Simulation summary

Sc<sub>4</sub>CSe<sub>2</sub>S (space group #119)
functional: r²SCAN
atomic volume: 18.0 Å3/atom

Pt<sub>3</sub>Te<sub>8</sub>(0001) surface (space group #148), 3.6 Å slab
functional: HISS
remark: doubtful
conduction band minimum below the vacuum level: 3.72 eV

ordered TlBr<sub>0.8</sub>I<sub>0.2</sub>(100) surface (space group #12), 6.8 Å slab
functional: r²SCAN
E<sub>vac</sub> − E<sub>VBM</sub>: 5.66 eV

V<sub>4</sub>CoOs<sub>3</sub> (space group #229)
functional: MACE-MPA-0 (machine-learned potential)
bulk modulus B: 239 GPa

ScPd7As2 (space group I4/mmm), neutral Pd vacancy (10-fold site), 30-atom cell, from the pure elements
functional: r²SCAN
formation energy: 0.71 eV

Mg<sub>4</sub>Pt<sub>2</sub>PdIn (space group #12)
functional: r2SCAN-L
electronic density of states near the Fermi level (within about 0.4 eV): 0.290 states/eV per atom

Sb4AsTe7 (space group P-3m1), Ge substituting for As, 1 in 4
functional: HISS
remark: doubtful
electronic density of states near the Fermi level (within about 0.4 eV): 0.292 states/eV per atom

Zr<sub>3</sub>Ga<sub>5</sub> (space group #63), Ti on the Zr site (Ti<sub>Zr</sub>) (9-fold site), site fraction 1/12
functional: r²SCAN
unit cell dimension a: 8.838 Å
lattice constant b: 7.075 Å
lattice parameter c: 8.978 Å
doped-site bond distance d<sub>avg</sub>, averaged over the 9 nearest neighbours: 2.802 Å
change in cell volume per atom: -1.085 %

Ni<sub>6</sub>AgS<sub>8</sub> (space group #148), neutral S vacancy (V<sub>S</sub>) (next to 1 Ag and 3 Ni), pure-element reservoirs, 30-atom supercell
functional: r²SCAN
formation energy: 1.13 eV

Al<sub>5</sub>BN<sub>3</sub>As<sub>3</sub> (space group #156), Si on the As site (Si<sub>As</sub>) (site 3 of 3), site fraction 1/12
functional: r²SCAN
electronic density of states near the Fermi level (within about 0.4 eV): 0.094 states/eV per atom

CoCuSn<sub>2</sub>(11-20) surface (space group #187), 4.0 Å slab
functional: GGA-PBEsol
average nearest-neighbor distance: 2.496 Å
film thickness t from the outermost nuclear positions: 2.975 Å
min. internuclear distance: 2.459 Å

NbN(110) surface (space group #109), 7.1 Å slab
functional: DFT-LDA
remark: doubtful: the gap is so narrow that the bands may be crossed or inverted
theoretical direct band gap: 0.150 eV